Formula, Symmetry, Theory, Remark, Result
"KDyS2(10-14) [R-3m] grown on Sb2Se3(100) [Pnma], coincidence cell 2", -, r2SCAN+rVV10 with HSE06 band edges, 4f levels left out, VBM of KDyS2 relative to Sb2Se3 -0.0431 eV; CBM of KDyS2 relative to Sb2Se3 1.78 eV
tetragonal FeCu3S4(3 1 2), I-42m, DFT-r2SCAN, -, surface energy γ 0.66 J/m^2
"Ag(110) [Fm-3m]/PrScO3(100) [Pnma] interface, coincidence cell 2", -, r2SCAN+rVV10, -, d_min (film–substrate) 2.23 Å; interface dipole Δ 0.503 eV
P6/mmm TaB2(0001) on R-3m Sr3V2O8(0001), -, r2SCAN+rVV10 with HSE06 band edges, this method failed a lab check: a barrier's change between two metals on one substrate, Schottky barrier height for electrons 0.439 eV; Schottky barrier height for holes 4.79 eV